Computed values

Compound	Case	Functional	Remark	Zn 2p core-level shift (CLS) from the mean Zn binding energy in the pristine film [eV]
amorphous ternary oxide containing gallium and zinc in a mole ratio of 1 to 2	Zn atom (neighbours O at 1.85, 1.85 and 1.91 Å; nearest metal Zn at 2.96 Å; 2.18 Å from the defect) at an O vacancy (charge +2; the missing O was bonded to 1 Ga and 2 Zn; nearest metals Zn at 1.8 Å, Ga at 1.9 Å, Zn at 2.2 Å, Ga at 3.1 Å and Zn at 3.4 Å)	r2SCAN ΔSCF	not checked against measurements; a learned potential made the glass; includes a lasting rearrangement of the glass; without the cell's charged background, about 0.2 eV higher per unit of positive charge	0.95